First-principles data

- gaseous ZrCp(NMe2)3, name: (cyclopentadienyl)tris(dimethylamido)zirconium: ωB97X-D3(BJ) shortest Zr-C distance (center to ligand) 2.515 Å, longest Zr-C distance (center to ligand) 2.559 Å, shortest Zr-N distance (center to ligand) 2.046 Å, longest Zr-N distance (center to ligand) 2.062 Å, smallest Cp-Zr-N angle 110 degrees, largest Cp-Zr-N angle 116 degrees
- gaseous ZrCpH, name: (cyclopentadienyl)hydridozirconium: ωB97X-D3(BJ) shortest Zr-C distance (center to ligand) 2.421 Å, longest Zr-C distance (center to ligand) 2.525 Å, Zr-H distance (center to ligand) 1.938 Å, Cp-Zr-H angle 174 degrees
- gaseous ZrCp⁺, triplet, cation of: (cyclopentadienyl)zirconium: ωB97X-D3(BJ) shortest Zr-C distance (center to ligand) 2.360 Å, longest Zr-C distance (center to ligand) 2.438 Å